DFT results

Formula & Space group & System & Functional & Remark & Result & lab value \\
\hline
GaPt$_2$GeSe$_8$ & P2/m & neutral vacant Se site ($\mathrm{Va_{Se}}$) & r²SCAN+D4 & - & change of the net moment by a vacancy 0.00 μB & - \\
Ni$_5$Zn$_3$Mg$_7$O$_{15}$ & P1 & - & r²SCANh & the magnetic order is undecided & magnetic moment 0.00 μB per atom & - \\
TaZnN$_2$ & P3m1 & - & r2SCAN & - & density 10.05 g/cm³; energy above competing phases 253 meV/atom; cohesive energy 5.37 eV/atom; states at Fermi level 0.38 per eV per atom & - \\
Sc$_5$Tl$_3$O$_{12}$ (40$\bar{4}$1) surface & R3 & - & r2SCAN & - & surface energy 0.93 J/m² & - \\
Cd$_8$Mg$_{15}$Bi$_2$Se$_{23}$ & P1 & - & HSEsol & - & theoretical band gap 1.23 eV & - \\
stannite SnCdCu$_2$Se$_4$ & I$\bar{4}$2m & - & r²SCAN+rVV10 & - & theoretical band gap 0.00 eV & band gap = 0.94 eV (stannite, direct) \\
Al$_3$Ga$_{35}$CdN$_{39}$ & R3 & - & r2SCAN & - & density 5.94 g/cm³; energy above competing phases 40 meV/atom; cohesive energy 4.49 eV/atom; states at Fermi level 0.15 per eV per atom & - \\
PbZn$_3$Ni$_3$ & Cmcm & - & r²SCAN, with faces that a learned potential relaxed and DFT didn't & - & formation energy of a 5 nm particle, from slabs that a learned potential relaxed and DFT didn't -0.007 eV per atom & - \\
ReSiB & I4mm & - & HSE06 & - & theoretical band gap 0.00 eV & - \\
BaAg2GeS4 & I222 & - & r2SCAN & - & density 4.80 g/cm³; cohesive energy 3.85 eV/atom & BaAg2GeS4 (tetragonal, I-42m): density = 4.898 g/cm³ (calculated from X-ray cell) \\
wurtz-kesterite ZnCu$_2$SiS$_4$ & - & neutral vacant S site ($\mathrm{Va_{S}}$), S-rich conditions & r2SCAN & - & formation energy 3.13 eV & - \\
W$_4$Ta$_5$C$_{10}$ & P$\bar{1}$ & - & r2SCAN & - & volume 11.2 Å³ per atom & - \\
KY2(CN)(CN2)3 & P21/m & - & r2SCAN & - & volume 14.8 Å³ per atom & - \\
Be$_2$BaAs$_2$ & I4/mmm & temperature: 300 & Boltzmann equation in PET-MAD, on a structure that the potential relaxed and DFT didn't & - & mean lattice thermal conductivity at 300 K by the Boltzmann equation in a learned potential 6.95 W/(m K); lattice thermal conductivity in its best direction at 300 K by the Boltzmann equation in a learned potential 8.60 W/(m K); lattice thermal conductivity in its worst direction at 300 K by the Boltzmann equation in a learned potential 3.65 W/(m K); ratio of the best direction's lattice thermal conductivity to the worst's at 300 K by the Boltzmann equation in a learned potential 2.36; mean lattice thermal conductivity with one isotope of each element at 300 K by the Boltzmann equation in a learned potential 6.98 W/(m K); mean width of the phonons, as a share of their frequency, at 300 K by the Boltzmann equation in a learned potential 1.36 % & - \\
Ir$_2$Rh$_5$Ta$_4$Hf$_2$Sb$_7$ & P1 & - & r2SCAN & - & formation energy -0.72 eV per atom & - \\
BaBi3 & Pm-3m & - & r²SCAN+rVV10 & - & theoretical band gap 0.00 eV & - \\
TaAlO$_4$ & C2/m & - & r²SCAN+rVV10 & - & formation energy -3.25 eV per atom & - \\
Pt$_2$LaBaSi$_6$ & P4mm & - & r2SCAN & - & formation energy -0.77 eV per atom & - \\
MgCdAs4 & P2221 & - & r2SCAN & - & bulk modulus 44 GPa & - \\
Sn$_2$HfO$_4$ & P2$_1$/c & - & HSE06 & - & theoretical band gap 1.34 eV & - \\
rock-salt CaS & Fm-3m & - & G0W0 from r²SCAN & - & theoretical excess of the least direct gap over the band gap by G0W0, before the exciton 0.90 eV & - \\
TaTiGdO$_6$ & P2$_1$/c & - & r2SCAN & - & magnetic moment 0.00 μB per atom & - \\
CoGaB$_2$O$_6$ & R$\bar{3}$ & - & r2SCAN & - & shear modulus 135 GPa; Young's modulus 338 GPa & - \\
AcInO3 & Imma & - & r2SCAN & - & shear modulus 59 GPa; Young's modulus 157 GPa & - \\